DFT results

formula, space group, case, method, remark, result
otherwise hydrogen-covered silicon (110) face, -, "band of the antisymmetric deformation of SiH3 bonded to Si (2 modes per cell) at the reacting site after the step Si2H6(g) → Si2H5* + H* (at two bonded surface atoms (bare Si and bare Ge)), 1.3 nm² cell", r2SCAN+rVV10, not checked against measurements; the product may have lower forms, surface-normal component of the infrared intensity per cell 52 km/mol
w-AlN, -, "Ru incorporated on the Al sublattice, charge -1, spin 1, about C3v symmetry, nucleus: Al with 4 N at 1.88 to 1.90 Å, 5.41 Å from the atom with the most spin, mean of 3 alike", DD-PBE0 on HSE06 geometries, the ground state is unsure; the isotropic part lacks core polarization, isotropic hyperfine parameter a for ²⁷Al 0.96 MHz; b(²⁷Al) = (A∥ − A_iso)/2 0.15 MHz
diamond-cubic Ge, Fd-3m, "In on Ge's site next to a vacancy of Ge, at the measured lattice, charge -2, spin 1/2, about C2h symmetry, nucleus: Ge with 4 Ge at 2.44 to 2.45 Å, 4.13 Å from the atom with the most spin, mean of 4 alike, the higher in isotropic coupling's size of 2 such", r2SCAN on HSE06 geometries, probably depends on the cell's size; sensitive to the k-mesh; the isotropic part lacks core polarization, isotropic ⁷³Ge hyperfine constant -3.37 MHz; ⁷³Ge axial hyperfine parameter b (defined by A∥ = a + 2b) -0.96 MHz
"MgZnO2, Pmc2₁ phase, with 12.5% of Mg replaced by Nb (2.6 × 10^21 cm^-3)", -, "ordered alloy, periodic array of neutral dopants, at the undoped r2SCAN lattice, no spin-orbit coupling", DFT (r2SCAN), not checked against measurements, "centre energy of the second-lowest majority-spin Nb d band in the conduction band relative to Ev 5.51 eV; lowest energy of the second-lowest majority-spin Nb d-like level lying in the conduction band, measured from the valence-band maximum 5.03 eV; maximum energy of the second-lowest majority-spin Nb d level within the conduction band above the VBM 7.08 eV; filling of the second-lowest majority-spin Nb d level in the conduction band 0.0 %; percentage of the second-lowest majority-spin Nb d level in the conduction band residing on the Nb atom 53 %"
C, Fd-3m, "vacancy of C next to interstitial H, net spin 2 μB at charge -1 and 1 μB at charge -2", HISS, "from an extrapolated curve; such barriers missed their lab check, and real ones can be far lower", classical electron capture barrier at charge -1 from the configuration coordinate diagram 1.56 eV
amorphous In-Zn-O with In:Zn = 1:3, -, "Zn atom (bonded to 4 O; 2.90 Å from the defect) at interstitial H (charge +1; as a hydroxyl; nearest metals Zn at 2.4 Å, Zn at 2.5 Å, In at 2.6 Å, In at 2.9 Å and Zn at 2.9 Å)", HSE06 on r2SCAN geometries, "such values missed their lab check; a learned potential made the glass; includes a lasting rearrangement of the glass; the sign means little, as η is near 1", nuclear quadrupole coupling constant C_Q of ⁶⁷Zn -18.8 MHz
IrO2, "P4_2/mnm, tetragonal", "Ti incorporated on the Ir sublattice, rich limits set by the pure elements or spontaneous vacancies, ignoring other compounds", DFT (r2SCAN), not checked against measurements, heat of solution of bulk titanium at the Ir-rich limit -6.68 eV; heat of solution of bulk titanium at the O-rich limit -9.54 eV
pristine SrO-terminated (001) facet of SrTiO3 in its tetragonal phase, -, "etch step SF6(g) → 2 F (each on 2 Sr) + SF4 (on 1 Sr), where the SF4 is held only through its F, with no bond from its S to the surface (SF6 breaking its S-F bond), 1.21 nm² cell", HSE06-D3(BJ)//r2SCAN+rVV10, not checked against measurements; a spin crossing wasn't calculated, E(TS) − E(adsorbed state) 1.03 eV; TS energy relative to separated reactants 0.72 eV; reverse reaction barrier 0.53 eV; max_(i<j) (Ej − Ei) along the reaction path 1.03 eV